DFT-PBE predicts that N substituting for O in delafossite PdCoO2 in R-3m (1 in 14) has an a of 2.863 Å, a unit cell dimension c of 17.82 Å, a ⟨d⟩ from the doped site to its 4 NNs of 1.877 Å and a change in cell volume per atom of -0.068 %. DFT (LDA) predicts that the (001) surface of C49 TiSi2 in Cmcm (9.0 Å film) has a surface formation energy of 1.97 J m⁻². DFT-PBEsol predicts that the cesium rubidium silver iodide CsRbAg4I6 in Amm2 has a Rb–neighbour distance averaged over the 8 closest atoms of 3.808 Å. When Fe (phase not stated) is measured, the work function is 4.5 eV (single crystal, (110) face, stepped surface). DFT-PBE predicts that the Fe(110) surface in Fm-3m (thickness t = 9.6 Å) (remark: doubtful) has a work function Φ of 4.47 eV.